DFT results

Q: What does PBEsol give for RuMnTa2 (Fm-3m, #225)?
A: The lowest optical phonon frequency at Γ (imaginary shown as negative) is 149.3 1/cm.

Q: What does MACE-MPA-0 (machine-learned potential) give for VSe2 (Pbca) (on the lattice of HfSe2)?
A: The lowest optical phonon frequency at Γ (imaginary shown as negative) is -39.41 1/cm.

Q: What does PBEsol give for Ga7AsSb6 (R3m, #160) (remark: metallic, and in good metals electrons carry most of the heat; the lattice part leaves out scattering by electrons, so may be too high)?
A: The lowest optical phonon frequency at Γ (imaginary shown as negative) is 26.66 1/cm, the average κL at 300 K is 17.81 W/m·K, the κph(300 K) perpendicular to the c axis is 18.73 W/m·K, the c-axis lattice thermal conductivity at 300 K is 15.98 W/m·K and the lattice thermal conductivity (κxx + κyy + κzz)/3 at 300 K with one isotope per element is 18.14 W/m·K.

Q: What does PBEsol+D3 give for Ca2SiF8 (C2/m, #12)?
A: The lowest optical phonon frequency at Γ (imaginary shown as negative) is 104.0 1/cm.

Task: estimate the PBEsol result for ordered Cd0.75Zn0.25Se (R3m, #160) (under an applied pressure of 1 GPa).
Answer: lowest optical phonon frequency at Γ (imaginary shown as negative) 26.72 1/cm

Task: estimate the optB88-vdW result for AuSr2P (R3m, #160).
Answer: lowest optical phonon frequency at Γ (imaginary shown as negative) 61.09 1/cm

Task: estimate the HSE06 result for Ga5AlAs2Sb4 (P3m1) (on the lattice of Ga5AlP2Sb4).
Answer: lowest optical phonon frequency at Γ (imaginary shown as negative) 32.60 1/cm

Q: What does PBEsol give for InZnY2 (P4/mmm, #123) (-2.4% [001] uniaxial strain)?
A: The lowest optical phonon frequency at Γ (imaginary shown as negative) is 105.7 1/cm.

Q: What does PBE0 give for LiRb2CsF4 (Imm2, #44)?
A: The lowest optical phonon frequency at Γ (imaginary shown as negative) is 34.12 1/cm.

Q: What does PBEsol give for Al8CoTi2 (P4/mmm, #123)?
A: The lowest optical phonon frequency at Γ (imaginary shown as negative) is 138.7 1/cm, the phonon-limited in-plane resistivity ρab at 300 K is 14.81 uOhm cm, the c-axis ρe-ph at 300 K is 33.42 uOhm cm, the λep is 0.309 and the electron mean free path at 300 K is 9.982 nm.

Q: What does PET-MAD-S 1.6 (machine-learned potential) give for MgSrK2P2 (P-4m2, #115)?
A: The lowest optical phonon frequency at Γ (imaginary shown as negative) is 64.67 1/cm.

Task: estimate the PBEsol result for Sn2CN4 (Aea2, #41).
Answer: lowest optical phonon frequency at Γ (imaginary shown as negative) 37.04 1/cm, one-third of the trace of the high-frequency dielectric tensor 4.475 and polarization-averaged long-wavelength refractive index 2.115

Q: What does HSE06 give for AgIn3As2S2 (P-4m2) (at 4.5 GPa)?
A: The lowest optical phonon frequency at Γ (imaginary shown as negative) is 31.81 1/cm.

Task: estimate the r2SCAN result for CsNaZnS2 (I-4m2).
Answer: lowest optical phonon frequency at Γ (imaginary shown as negative) 51.79 1/cm, one-third of the trace of the high-frequency dielectric tensor 4.235, polarization-averaged long-wavelength refractive index 2.058 and refractive index difference ne − no -0.148

Task: estimate the GFN1-xTB (tight binding) result for Al4ScP5 (I-4, #82).
Answer: lowest optical phonon frequency at Γ (imaginary shown as negative) 106.0 1/cm

Q: What does PET-OMat-S (machine-learned potential) give for Pt2RhSc (P4/mmm, #123) (-2% [100] uniaxial strain)?
A: The lowest optical phonon frequency at Γ (imaginary shown as negative) is 115.2 1/cm.